Simulation summary

formula	space group	functional	result
In₂Nb₃TaC₂	P3m1, No. 156	r²SCAN	C11 307 GPa; C12 81.4 GPa; C13 122 GPa; C33 293 GPa; C44 114 GPa; C14 0.1 GPa
IrSbS	P2₁/c, No. 14	r²SCAN	C11 283 GPa; C12 79.6 GPa; C13 73.8 GPa; C22 314 GPa; C23 73.8 GPa; C33 281 GPa